Calculated properties

orthorhombic HfSi$_4$Ti (Amm2), +2% uniaxial strain along [100] by PBE -> density of states within about 0.2 eV of the Fermi level 0.241 states/eV per atom
InSe (F-43m) by RPBE+D3 -> density of states within about 0.2 eV of the Fermi level 0.592 states/eV per atom, mean Fermi velocity 4.787 10⁵ m/s, energy relative to the R3m structure 259.7 meV/atom
monoclinic CoGePd$_3$Si$_3$ (Pm) by r²SCAN -> density of states within about 0.2 eV of the Fermi level 0.265 states/eV per atom
tetragonal Al$_6$NbTa (P4/mmm), +1% biaxial strain in the (001) plane by WC -> density of states within about 0.2 eV of the Fermi level 0.134 states/eV per atom
rhombohedral MoN$_3$TaW (R3), -0.75% biaxial strain in the (0001) plane by optB88-vdW -> density of states within about 0.2 eV of the Fermi level 0.504 states/eV per atom, energy relative to the unstrained cell 2.535 meV/atom, mean in-plane stress, positive in tension -5.127 GPa
tetragonal Mo$_2$Si (I4/mcm) by revPBE -> density of states within about 0.2 eV of the Fermi level 0.747 states/eV per atom
monoclinic Co$_3$GeHfSi$_3$Ti (Pm), +6.75% shear strain between [010] and [001] by WC -> density of states within about 0.2 eV of the Fermi level 0.667 states/eV per atom
rhombohedral BiFe$_2$LaO$_6$ (R32), -2.4% biaxial strain in the (0001) plane by r²SCAN -> density of states within about 0.2 eV of the Fermi level 0.341 states/eV per atom, spin polarisation near the Fermi level -51.29 %, largest spin moment on one atom 3.496 μB
orthorhombic As$_4$Li$_4$SiSn (Amm2), on the lattice of Li4SnSiP4 by LAK -> density of states within about 0.2 eV of the Fermi level 0.173 states/eV per atom
NiAs-type MoN (P63/mmc), +0.75% biaxial strain in the (0001) plane by PBEsol -> density of states within about 0.2 eV of the Fermi level 0.458 states/eV per atom, mean Fermi velocity 7.012 10⁵ m/s, energy relative to the unstrained cell 2.220 meV/atom, mean in-plane stress, positive in tension 5.019 GPa
TiHfCN (P4/mmm), +1.5% biaxial strain in the (001) plane by PBE -> density of states within about 0.2 eV of the Fermi level 0.301 states/eV per atom, mean Fermi velocity 6.560 10⁵ m/s, energy relative to the unstrained cell 9.275 meV/atom, mean in-plane stress, positive in tension 8.863 GPa
trigonal MoN$_2$V (P$\bar{3}$m1), +2% uniaxial strain along [0001] by PBEsol -> density of states within about 0.2 eV of the Fermi level 0.474 states/eV per atom, mean Fermi velocity 5.027 10⁵ m/s, energy relative to the unstrained cell 8.265 meV/atom, uniaxial stress, positive in tension 14.72 GPa